First-principles data

WCo2Pt in I-4m2 was studied in DFT (r2SCAN), where its E_f equals -0.1 eV/atom.
Ba₈Ag₂AsP in C2/m, monoclinic was studied in rSCAN (remark: doubtful: it includes the strain energy of another functional's geometry), where its E_f equals -0.6 eV/atom.
Within MACE-MPA-0+D3(BJ) (machine-learned potential), Ga₄SnSb₂S in Fmm2, orthorhombic is found to have an E_f of -0.1 eV/atom.
Pt₂AgSe₃ in P3̄m1, trigonal was studied in DFT (r2SCAN), where its E_f equals -0.4 eV/atom.
Within r2SCAN-L, IrAg₂CuAl₄ in P3m1, trigonal (remark: doubtful: it includes the strain energy of another functional's geometry) is found to have an E_f of -0.3 eV/atom.
A sheet of ZrGeSSe₃ in Cmc2₁, orthorhombic (1-layer) was studied in r2SCAN+D3(BJ), where its E_f equals -0.9 eV/atom.
Within hybrid DFT (HSE06), MgAgCu2 in I-4m2 (remark: doubtful: it includes the strain energy of another functional's geometry) is found to have an E_f of -0.1 eV/atom.
Within SevenNet-l3i5 (machine-learned potential), RbMn₂Cr₃S₈ in Cm, monoclinic is found to have an E_f of -0.8 eV/atom.
Zr4Nb4BiSb3 in Amm2 was studied in DFT-PBEsol, where its E_f equals -0.5 eV/atom.
GaAl₄PAs₄ in Imm2, orthorhombic was studied in PET-MAD-S 1.6 (machine-learned potential), where its E_f equals -0.6 eV/atom.
NpOI in P4/nmm was studied in r2SCAN+D3(BJ), where its E_f equals -2.6 eV/atom.
Within PET-OMAD-S (machine-learned potential), VW8Mo4 in R-3m is found to have an E_f of 0.0 eV/atom.